1. VPtS4 (C2/m), neutral Pt vacancy, 36-atom cell: HSE06+D3(BJ) mean density of states in a window of roughly ±0.4 eV centred on EF 0.051 states/eV per atom, spin polarization near EF 62.30 %, total spin magnetic moment of the cell 6 Bohr magnetons, max. atomic spin moment ms 1.572 Bohr magnetons
2. Zr2CoGa (P21/m), Nb substituting for Zr (16-fold site), 1 in 16: r2SCAN mean density of states in a window of roughly ±0.4 eV centred on EF 0.779 states/eV per atom
3. AgCa5 (C2/m): PBEsol mean density of states in a window of roughly ±0.4 eV centred on EF 1.093 states/eV per atom
4. Ca2RhPd3Ge4 (P-4m2), Li substituting for Pd (5-fold site), 8.33% Li: optB88-vdW mean density of states in a window of roughly ±0.4 eV centred on EF 0.466 states/eV per atom
5. CHfNZr (P4mm), neutral nitrogen-on-carbon antisite (N_C) (next to 4 Hf and 2 Zr), supercell of 48 atoms: r2SCAN mean density of states in a window of roughly ±0.4 eV centred on EF 0.229 states/eV per atom
6. Mo2ReSe8Ta (Pmm2), indium dopant on a molybdenum site (In_Mo) (site 2 of 2), 1 of 4 replaced: r²SCAN+rVV10 mean density of states in a window of roughly ±0.4 eV centred on EF 0.386 states/eV per atom, spin polarization near EF -9.69 %, total spin magnetic moment of the cell 1.163 Bohr magnetons, max. atomic spin moment ms 0.656 Bohr magnetons
7. Hf2Ga2Al (P4/mbm), Ti substituting for Hf, 1 in 16: MS-PBEl mean density of states in a window of roughly ±0.4 eV centred on EF 0.459 states/eV per atom
8. L21 Co2MnSi: r2SCAN mean density of states in a window of roughly ±0.4 eV centred on EF 0.308 states/eV per atom, spin polarization near EF 84.35 %, max. atomic spin moment ms 3.169 Bohr magnetons [expt.: ordered moment 3.6 μB (L21, for Mn)]
9. NOZr3 (R-3), neutral vacant zirconium site (Va_Zr), supercell of 30 atoms: LDA mean density of states in a window of roughly ±0.4 eV centred on EF 0.506 states/eV per atom
10. MoNb2S8V (Imm2), bismuth dopant on a sulfur site (Bi_S) (site 1 of 4), 1 of 16 replaced: HSE06+D3(BJ) (remark: doubtful: the cells may differ in a second way, such as a distortion that only some of them made, so their differences needn't come from the stated change) mean density of states in a window of roughly ±0.4 eV centred on EF 0.375 states/eV per atom
11. In6Al5GeP10Sb2 (P3m1), middle pair: HSE06 mean density of states in a window of roughly ±0.4 eV centred on EF 0.097 states/eV per atom
12. Mn2Pd4SbSn (R-3m), bismuth dopant on an antimony site (Bi_Sb), 1 of 4 replaced: rev-vdW-DF2 mean density of states in a window of roughly ±0.4 eV centred on EF 0.499 states/eV per atom, spin polarization near EF -18.09 %, total spin magnetic moment of the cell 33.99 Bohr magnetons, max. atomic spin moment ms 3.907 Bohr magnetons